DFT results

At the r²SCAN+rVV10 level, a surface O atom (bonded to 3 Hf; 3.2 Å below the adsorbate-free surface's top heavy atom; one of 2 alike) beside intact adsorbed Sn(NMe2)4 on fluorinated monoclinic HfO2(-111), with 18.3 F per nm² (coverage 0.76 per nm²) (remark: the surface is metastable, as it has a lower form; a bond of the surface opens) shows a minimum O–Hf bond length of 2.03 angstrom and an O-Hf bond length (max) of 2.09 angstrom.